DFT results

r2SCAN + T-matrix and Boltzmann transport predicts that the point defect Ni_C in zinc-blende silicon carbide (charge +2, Ni relaxed off the site, like an interstitial beside a vacancy, no free-carrier scattering, 1e20 defects/cm³, 300 K, relaxation-time approximation) (remark: this method missed its lab check on dopants that give free carriers; the defect's scattering is probably a little low; may not be converged in the phonon mesh) has a 50% accumulation frequency of the lattice thermal conductivity of 1.9 THz and a phonon MFP at 50% thermal conductivity accumulation of 3800 nm.